Simulation summary

Calculations on the etch step *AlCl + HCl(g) → *AlCl-Cl + H (on 1 O) (HCl splitting its H-Cl bond; once the site has reacted with 1 HCl) on bare α-Al2O3(1-102) (1.22 nm² cell) with HSE06-D3(BJ)//r2SCAN+rVV10 yield a calculated gap of the thin slab with its surface states (before the step) of 5.71 eV, a highest occupied level of the slab (before the step, relative to vacuum) of -7.78 eV and a lowest unoccupied level of the slab (before the step, relative to vacuum) of -2.07 eV.
Calculations on the etch step (*NH)(*O)SiF2 + HF(g) + NH3(g) → (*NH)SiF3 + *OH + NH3(g) (HF breaking the Si-O back bond, with NH3 as the proton's relay; once the site has reacted with 1 HF) on a-Si2N2O (1.7 NH2 nm⁻², 3.4 OH nm⁻², 3.4 NH nm⁻²) (at the Si that starts bonded to F at 1.58, F at 1.60, O at 1.62 and N at 1.68 Å, whose 1.62 Å bond breaks, 1.18 nm² cell) with HSE06-D3(BJ)//r2SCAN+rVV10 (remark: its edge-sharing tetrahedra may be unusually reactive; one patch of a glass that a learned potential made; one site of one small amorphous model; the surface is metastable, as it has a lower form) yield a calculated gap of the thin slab with its surface states (after the step, with any gaseous product gone) of 5.29 eV, a highest occupied level of the slab (after the step, with any gaseous product gone, relative to vacuum) of -6.68 eV and a lowest unoccupied level of the slab (after the step, with any gaseous product gone, relative to vacuum) of -1.40 eV.
With r2SCAN+rVV10, we obtain for the etch step H(g) → H (on the site's neighbour N), with none of the surface's bonds parted (the first reaction of H• near the Si-N back bond (to *NH) of (*N)2(*NH)SiF) on F/NH-terminated a-Si3N4 (4.3 F/nm², 4.3 NH/nm²) (near the site: one N that starts bonded to H at 1.01, Si at 1.69 and Si at 1.71 Å, 1.16 nm² cell) (remark: its edge-sharing tetrahedra may be unusually reactive; one patch of a glass that a learned potential made; one site of one small amorphous model; the surface is metastable, as it has a lower form) a calculated gap of the thin slab with its surface states (with the products adsorbed) of 1.83 eV.
Calculations on the reaction O-SnMe3* + NH3 → O-SnMe2(NH2)* + CH4 (co-reactant's ligand exchange; following O-H* + SnMe4 → O-SnMe3* + CH4; the grafted Sn is bonded to one O of the surface) on SiO2(101) (α-cristobalite, 4.9 single silanols/nm²) (1.63 nm² cell) with HSE06-D3(BJ)//r2SCAN+rVV10 yield a calculated gap of the thin slab with its surface states (before the step) of 6.49 eV, a highest occupied level of the slab (before the step, relative to vacuum) of -7.56 eV, a lowest unoccupied level of the slab (before the step, relative to vacuum) of -1.07 eV, a calculated gap of the thin slab with its surface states (after the step, with any gaseous product gone) of 6.31 eV, a highest occupied level of the slab (after the step, with any gaseous product gone, relative to vacuum) of -7.33 eV and a lowest unoccupied level of the slab (after the step, with any gaseous product gone, relative to vacuum) of -1.02 eV.